Computed values

Task: estimate the SevenNet-0 (machine-learned potential) result for ordered GaP0.5As0.25Sb0.25 in I-4.
Answer: elastic tensor component C44 30.56 GPa, highest zone-center phonon frequency of the computed cell 320.6 cm⁻¹, polycrystalline Poisson's ratio ν (Hill average) 0.315, H_V (empirical estimate) 3.919 GPa, v_L (polycrystal) 4.484 km/s and speed of sound (shear waves, polycrystal) 2.329 km/s

Task: estimate the PET-OMAD-S (machine-learned potential) result for AuCdPd4W2 in R-3m (1 + 1 superlattice).
Answer: elastic tensor component C44 54.87 GPa, polycrystalline Poisson's ratio ν (Hill average) 0.382, v_L (polycrystal) 4.175 km/s, speed of sound (shear waves, polycrystal) 1.822 km/s and θ_D from elastic constants 245.4 K

Q: What does PET-OMat-S (machine-learned potential) give for VGeO2 in R-3m?
A: The elastic tensor component C44 is 31.83 GPa, the polycrystalline Poisson's ratio ν (Hill average) is 0.355, the v_L (polycrystal) is 5.936 km/s, the speed of sound (shear waves, polycrystal) is 2.817 km/s and the θ_D from elastic constants is 403.3 K.

Q: What does SevenNet-l3i5 (machine-learned potential) give for RhTa in P4/mmm?
A: The elastic tensor component C44 is 56.67 GPa, the polycrystalline Poisson's ratio ν (Hill average) is 0.422, the v_L (polycrystal) is 4.500 km/s, the speed of sound (shear waves, polycrystal) is 1.657 km/s and the θ_D from elastic constants is 221.8 K.

Task: estimate the PET-OMat-S (machine-learned potential) result for CSiSn in I-4m2.
Answer: elastic tensor component C44 38.57 GPa, highest zone-center phonon frequency of the computed cell 608.0 cm⁻¹, polycrystalline Poisson's ratio ν (Hill average) 0.341, H_V (empirical estimate) 5.218 GPa, v_L (polycrystal) 5.260 km/s and speed of sound (shear waves, polycrystal) 2.584 km/s

Q: What does SevenNet-0 (machine-learned potential) give for MnOsSn4 in I422?
A: The elastic tensor component C44 is 3.63 GPa, the highest zone-center phonon frequency of the computed cell is 140.1 cm⁻¹, the polycrystalline Poisson's ratio ν (Hill average) is 0.440, the v_L (polycrystal) is 2.977 km/s, the speed of sound (shear waves, polycrystal) is 0.978 km/s and the θ_D from elastic constants is 121.2 K.

Q: What does hybrid DFT (HSE06) give for TiNbAl2 in P4/mmm (2 + 2 superlattice)?
A: The elastic tensor component C44 is 120.2 GPa.

Q: What does PET-MAD-S 1.6 (machine-learned potential) give for Ru2VZn in P4/mmm?
A: The elastic tensor component C44 is 68.89 GPa, the polycrystalline Poisson's ratio ν (Hill average) is 0.317, the v_L (polycrystal) is 5.514 km/s, the speed of sound (shear waves, polycrystal) is 2.854 km/s and the θ_D from elastic constants is 401.3 K.